Crystal & Symmetry & Theory & Remark & Result \\
\hline
Li$_2$Au$_2$SnPbO$_4$ & C2, no. 5 & GGA-PBEsol & doubtful & mean electronic dielectric constant ε$_∞$ 8.020; directionally averaged long-wavelength refractive index 2.832 \\
Na$_2$LiH$_3$I$_2$ClBr$_3$ & P1, no. 1 & r²SCAN & - & mean electronic dielectric constant ε$_∞$ 2.628; directionally averaged long-wavelength refractive index 1.621 \\
Ba$_2$Zn$_2$O$_2$SeTe & P3m1, no. 156 & SOGGA & doubtful & mean electronic dielectric constant ε$_∞$ 6.065; directionally averaged long-wavelength refractive index 2.463 \\
Lu$_2$BiSbO$_6$ & R3, no. 146 & AK13 & - & mean electronic dielectric constant ε$_∞$ 3.716; directionally averaged long-wavelength refractive index 1.928; birefringence Δn (n$_e$ − n$_o$) -0.064 \\
BaMgSbH & P3m1, no. 156 & r²SCAN & - & mean electronic dielectric constant ε$_∞$ 7.779; directionally averaged long-wavelength refractive index 2.789; birefringence Δn (n$_e$ − n$_o$) -0.164 \\
Ga$_2$AlAs$_2$P & Cm, no. 8 & r2SCAN+D3(BJ) & - & mean electronic dielectric constant ε$_∞$ 9.478; directionally averaged long-wavelength refractive index 3.079 \\
BaNb$_2$O$_6$ & C2/m, no. 12 & r²SCAN & - & mean electronic dielectric constant ε$_∞$ 3.891; directionally averaged long-wavelength refractive index 1.972 \\
Y$_2$Pd$_2$O$_5$ & P4$_2$/m, no. 84 & r²SCAN & - & mean electronic dielectric constant ε$_∞$ 6.507; directionally averaged long-wavelength refractive index 2.551 \\